First-principles data

With rev-vdW-DF2, we obtain for atomic F adsorbed on Ru/Si-terminated CsCl-type RuSi(110) precovered with 15.4 F per nm² (0.97 nm² cell) (remark: the surface itself rearranges; the layer rearranges into a lower form than its reference; an adsorbed state may be short-lived; the layer has a lower arrangement that the search missed; the search may have missed a lower arrangement of the layer; may include a further rebuilding of the surface; the layer is metastable) a net Bader charge of the adsorbate of -0.84 e, an adsorbate-induced work function change of 0.03 eV and a highest-frequency harmonic mode of the adsorbate of 551 cm^-1.